DFT results

rev-vdW-DF2 run on monoclinic Ag2AuCu2 [#8] (remark: doubtful: it includes the strain energy of another functional's geometry) finished: ΔH_mix relative to Au3Cu2 (C2/m) and Ag3Cu2 (C2/m) = -22.23 meV per atom